Simulation summary

compound, space group, functional, result
CoSiF6·6H2O, P-1, r²SCAN+U+rVV10, m_h* (∥ c) 37 m_e
C12H20N2O, P21, r²SCAN+rVV10, "hole effective mass at 2° from the a axis 6.3 m_e; m*_h,b 7.7 m_e; m* of holes at 2° from the normal to (001) 34 m_e"